The (110) surface of CN4Nb4Ta (I4mm, No. 107) (film thickness 8.8 Å) was studied in DFT-PBEsol, where its density of states within about 0.2 eV of the Fermi level equals 0.484 states/eV per atom.

The (001) surface of CoHf2Ni6 (C2/m, No. 12) (film thickness 17.8 Å) was studied in HISS, where its density of states within about 0.2 eV of the Fermi level equals 0.314 states/eV per atom, its spin polarisation near the Fermi level equals 10.66 % and its largest spin moment on one atom equals 1.967 μB.

BNZr2 (Cmcm, No. 63) was studied in DFT-PBEsol, where its density of states within about 0.2 eV of the Fermi level equals 0.283 states/eV per atom.

Within DFT-r2SCAN, the (10-10) surface of GaPt2Ti (P63/mmc, No. 194) (film thickness 7.3 Å) is found to have a density of states within about 0.2 eV of the Fermi level of 0.596 states/eV per atom.

Within vdW-DF2, the (100) surface of Au3Sb2Sn (I4/mmm, No. 139) (film thickness 4.0 Å) is found to have a density of states within about 0.2 eV of the Fermi level of 0.430 states/eV per atom.

Within DFT-HSE06, LaIrSn3 (I4mm) is found to have a density of states within about 0.2 eV of the Fermi level of 0.260 states/eV per atom.

Within HSEsol, the (100) surface of Ba2TaS2Se2 (I4/mmm) (7.2 Å film) is found to have a density of states within about 0.2 eV of the Fermi level of 0.243 states/eV per atom.

The (100) surface of Y2ScGe2 (P4/mbm) (7.3 Å film) was studied in DFT-HSE06, where its density of states within about 0.2 eV of the Fermi level equals 1.027 states/eV per atom.

Within DFT (LDA), the (010) surface of CoFe (Cmme, No. 67) (film thickness 7.9 Å) is found to have a density of states within about 0.2 eV of the Fermi level of 1.239 states/eV per atom, a spin polarisation near the Fermi level of -65.71 % and a largest spin moment on one atom of 2.679 μB.

Within DFT-HSE06, a (10-10) film of Y3PtIn3Sn2 (about 13 Å thick (on the ordered crystal's own axes), with Pb for the outermost Sn) is found to have a density of states within about 0.2 eV of the Fermi level of 0.256 states/eV per atom.

The (001) surface of AlMo (Fd-3m, No. 227) (film thickness 7.7 Å) was studied in DFT-PBEsol, where its density of states within about 0.2 eV of the Fermi level equals 0.806 states/eV per atom.

Within DFT-PBEsol, the (100) surface of MnFeS3 (P21/m) (11.1 Å film) is found to have a density of states within about 0.2 eV of the Fermi level of 0.551 states/eV per atom, a spin polarisation near the Fermi level of -14.08 % and a largest spin moment on one atom of 2.931 μB.

Within DFT-r2SCAN, the (110) surface of Nb5Te4 (I4/m, No. 87) (film thickness 21.8 Å) is found to have a density of states within about 0.2 eV of the Fermi level of 0.555 states/eV per atom.

Within DFT (LDA), CrMn2Al (P4/mmm) (remark: doubtful) is found to have a density of states within about 0.2 eV of the Fermi level of 0.834 states/eV per atom, a mean Fermi velocity of 2.116 10⁵ m/s, a spin polarisation near the Fermi level of -71.88 % and a largest spin moment on one atom of 0.800 μB.

The (110) surface of MgZrPtAg (F-43m) (9.3 Å film) was studied in DFT-PBEsol, where its density of states within about 0.2 eV of the Fermi level equals 0.658 states/eV per atom.

AsPtSr (P-6m2, No. 187) was studied in HSEsol, where its density of states within about 0.2 eV of the Fermi level equals 0.389 states/eV per atom and its mean Fermi velocity equals 7.438 10⁵ m/s.

Within DFT (LDA), the (010) surface of CoNiZr2 (P21/m, No. 11) (film thickness 8.0 Å) is found to have a density of states within about 0.2 eV of the Fermi level of 0.880 states/eV per atom.

The (10-10) surface of Au3Cu2Zn3 (P-62m, No. 189) (film thickness 18.1 Å) was studied in DFT-r2SCAN, where its density of states within about 0.2 eV of the Fermi level equals 0.306 states/eV per atom.

The (11-20) surface of TaSnSe2 (P-6m2) (5.1 Å film) was studied in DFT-r2SCAN (remark: doubtful), where its density of states within about 0.2 eV of the Fermi level equals 0.612 states/eV per atom.

Within DFT-HSE06, the (101) surface of TiV3 (P4/nmm, No. 129) (film thickness 8.7 Å) is found to have a density of states within about 0.2 eV of the Fermi level of 0.831 states/eV per atom.

The (10-10) surface of Ga2Mg6Pt (P-62m, No. 189) (film thickness 20.1 Å) was studied in DFT-r2SCAN, where its density of states within about 0.2 eV of the Fermi level equals 0.385 states/eV per atom.

Within DFT (LDA), the (010) surface of La2FeCoCGe2 (Cm) (10.1 Å film) is found to have a density of states within about 0.2 eV of the Fermi level of 0.770 states/eV per atom.

The (100) surface of Hf5In2 (C2/m, No. 12) (film thickness 6.3 Å) was studied in HSE12s, where its density of states within about 0.2 eV of the Fermi level equals 0.756 states/eV per atom.

Within DFT-r2SCAN, a (11-20)-oriented slab of AgCuSr (roughly 11 Å in thickness, outermost Ag sites occupied by Cd) (remark: doubtful) is found to have a density of states within about 0.2 eV of the Fermi level of 0.434 states/eV per atom.

Within DFT-PBEsol, the (110) surface of Sr2Ca (I4/mmm) (5.8 Å film) is found to have a density of states within about 0.2 eV of the Fermi level of 1.223 states/eV per atom.

The (010) surface of InPd2RhSn2Y3 (Amm2, No. 38) (film thickness 13.3 Å) was studied in DFT-HSE06 (remark: doubtful), where its density of states within about 0.2 eV of the Fermi level equals 0.280 states/eV per atom.

Within DFT (LDA), the (110) surface of B2 LaTl (film thickness 13.9 Å) is found to have a density of states within about 0.2 eV of the Fermi level of 1.072 states/eV per atom.

Within DFT-r2SCAN, CuIn3La3Rh2 (P-62m, No. 189) is found to have a density of states within about 0.2 eV of the Fermi level of 0.680 states/eV per atom.

Within DFT-HSE06, a (010)-oriented slab of TaW3 (thickness ≈ 9 Å, indexed as {110} in the underlying cubic cell, Ti substituted for the outermost Ta) is found to have a density of states within about 0.2 eV of the Fermi level of 0.624 states/eV per atom.

The (001) surface of Ag3Al (C2/c, No. 15) (film thickness 7.0 Å) was studied in r2SCAN+D3(BJ) (remark: doubtful), where its density of states within about 0.2 eV of the Fermi level equals 0.427 states/eV per atom.

Within r2SCAN+rVV10, the (001) surface of CoNi2Sn4 (C2/m) (10.0 Å film) is found to have a density of states within about 0.2 eV of the Fermi level of 0.513 states/eV per atom.

Within DFT-HSE06, Co4Pd (R-3m) is found to have a density of states within about 0.2 eV of the Fermi level of 0.524 states/eV per atom, a spin polarisation near the Fermi level of -60.28 % and a largest spin moment on one atom of 2.113 μB.